Formula & Space group & Theory & Remark & Sb2SSe2–As2SSe2 mixing energy (R-3m endmembers as reference) [meV atom⁻¹] \\
\hline
SbAsSSe2 & C2/m & rev-vdW-DF2 & doubtful: the cell and its end members may not have kept one structure & 20.40 \\